Computed values

pristine Ru(0001), band of the torsion of CH3 bonded to N (6 modes per cell) at the reacting site after the step Ti(NMe2)4 → Ti(NMe2)3* + NMe2*, cell area 1.0 nm²
functional: rev-vdW-DF2
remark: such values missed their lab check in r2SCAN+rVV10; the product may have lower forms
intensity-weighted ⟨ν̃_harm⟩: 314 cm⁻¹

reaction Ni(CH3N(CH3)CH2C(CH3)O)(dmap)* → Ni(dmap)* + CH3N(CH3)CH2C(CH3)O* on Al-terminated Ni2Al3(10-11), dmap: 1-dimethylamino-2-propoxide
functional: r2SCAN+rVV10//rev-vdW-DF2
remark: the same calculation in rev-vdW-DF2 missed its lab check; a bond is so stretched that an adsorbate may be little more than its pieces
forward activation barrier from the adsorbed reactant: 0.97 eV